DFT results

formula & case & method & remark & result \\
\hline
α-cristobalite SiO2(101) with 4.9 single silanols per nm² & reaction O-Co(C5H5)* + N2H4 → O-Co(NHNH2)* + CpH (co-reactant's ligand exchange; following O-H* + CoCp2 → O-Co(C5H5)* + CpH; the grafted Co is bonded to one O and one OH of the surface), 1.63 nm² cell & r2SCAN+rVV10 & this method missed its lab check on barriers; a lower path may exist; a spin crossing wasn't calculated; its electronic state is in doubt; other bonds change too; the reference surface isn't in its lowest form & max(E$_j$ − E$_i$) over all states i and later states j of the reaction path, including the desorbed state 1.91 eV \\
hydroxylated ($\bar{1}$11) surface of monoclinic HfO$_2$, bearing 2.3 terminal and 2.3 bridging OH groups per square nanometre & reaction O-H* + CoCp(CO)2 → O-Co(CO)2* + CpH (first ligand exchange), cell cross-section 1.31 nm² parallel to the surface & rev-vdW-DF2//r2SCAN+rVV10 & r2SCAN+rVV10 missed its lab check on barriers; a spin crossing wasn't calculated; the barrier may be largely the molecule's release from another site & max(E$_j$ − E$_i$) over all states i and later states j of the reaction path, including the desorbed state 1.64 eV \\
ScF$_3$(100) surface at its five-coordinated site & ligand transfer F* + SiBr4 → Br* + SiFBr3, which hands Br to a top Sc atom (originally bonded to 5 F), simulation cell with a 1.62 nm² cross-section parallel to the surface & ωB97M-V//r2SCAN+rVV10 & r2SCAN+rVV10 missed its lab check on barriers; a more strongly bound state lies off this path & largest cumulative energy rise from any state to a later one on the reaction and desorption pathway 0.40 eV \\
hydroxylated wurtzite ZnO(10-10), with 3.0 terminal OH, 3.0 bridging OH and 3.0 H2O per nm² & reaction O-H* + Hf(NMe2)4 → O-Hf(NMe2)3* + HNMe2 (first ligand exchange), 1.34 nm² cell & r2SCAN+rVV10 & this method missed its lab check on barriers; a barrierless path may exist; includes a rearrangement after desorption & max(E$_j$ − E$_i$) over all states i and later states j of the reaction path, including the desorbed state 0.09 eV \\
nitrogen outdiffusion at silicon-terminated tetragonal WSi$_2$(112) & initial state: most stable site 2.15–4.3 Å deep, final state: most stable subsurface site down to 2.15 Å, moving atom: the most weakly adsorbed of 8 N per cell (9.7 nm⁻²), others remain adsorbed & rev-vdW-DF2 & not checked against measurements; the layer reconstructs the surface, and other reconstructions may be lower & overall electronic energy barrier (w/o ZPVE) 0.80 eV; ZPE correction to E$_a$ -0.02 eV; frequency factor at 300 °C 7.6e+12 s⁻¹ \\
near-surface diffusion of F away from the bulk in Si/Ti-terminated Ti$_5$Si$_3$(0001) & F areal density 2.1 nm⁻², from the energetically preferred site 2.15–4.3 Å below the surface to that in the top 2.15 Å & BEEF-vdW on rescaled rev-vdW-DF2 geometries & not checked against measurements & overall electronic energy barrier (w/o ZPVE) 1.94 eV \\
phosphorus outdiffusion at silicon-terminated tetragonal MoSi$_2$(112) & areal density 1.2 P atoms/nm², from the strongest binding site no more than 2.15 Å below the surface to the strongest one on it & BEEF-vdW on rescaled rev-vdW-DF2 geometries & not checked against measurements; a host atom moved far off its site; metastable, as a structure with a displaced host atom lies over 1 eV lower; the saddle leads to a state with a displaced host atom & overall electronic energy barrier (w/o ZPVE) 0.08 eV \\
H in-diffusion at Si-terminated Mo$_3$Si(110) & 10.3 at./nm² of adsorbed H (7 per simulation cell), weakest-bound atom migrating from the shallower (≤ 2.15 Å) to the deeper (2.15–4.3 Å) subsurface region, most stable site in each, others as surface spectators & rev-vdW-DF2 & not checked against measurements & overall electronic energy barrier (w/o ZPVE) 0.79 eV; ZPE correction to E$_a$ -0.02 eV; frequency factor at 300 °C 1.1e+13 s⁻¹ \\
in-diffusion of H at Si/Ti-terminated C54-TiSi$_2$(131) & a < b < c convention, 1.4 H nm⁻², incorporation from the most stable surface site into the most stable subsurface site at depth ≤ 2.15 Å & r2SCAN+rVV10 on rescaled rev-vdW-DF2 geometries & not checked against measurements & overall electronic energy barrier (w/o ZPVE) 0.91 eV \\
InF3(01-12) & ligand transfer F* + Si(CH3)3(NMe2) → NMe2* + SiF(CH3)3, which hands NMe2 to a top In atom (originally bonded to 6 F), 1.17 nm² cell & rev-vdW-DF2//r2SCAN+rVV10 & r2SCAN+rVV10 missed its lab check on barriers; a lower path may exist; includes a rearrangement after desorption & largest cumulative energy rise from any state to a later one on the reaction and desorption pathway 0.81 eV \\
GaF$_3$(01$\bar{1}$2) slab with one more GaF$_3$ unit & ligand transfer F* + HCl → Cl* + HF, which hands Cl to the added Ga atom (originally bonded to 6 F), simulation cell with a 2.01 nm² cross-section parallel to the surface & ωB97M-V//r2SCAN+rVV10 & r2SCAN+rVV10 missed its lab check on barriers; a barrierless path may exist; a surface atom is also pulled from its site; the product has a lower form; the saddle may be that of another motion & largest cumulative energy rise from any state to a later one on the reaction and desorption pathway 1.32 eV \\
Si(111), with one H on each top Si atom & etch step (*Si)SiF3 + F(g) → *Si• + SiF4(g) (F• breaking the last Si-Si back bond), 1.15 nm² cell & rev-vdW-DF2//r2SCAN+rVV10 & r2SCAN+rVV10 missed its lab check on barriers; its electronic state is in doubt; no saddle was found; semilocal DFT tends to lower or remove radicals' barriers & largest cumulative energy rise from any state to a later one on the reaction and desorption pathway 0.20 eV \\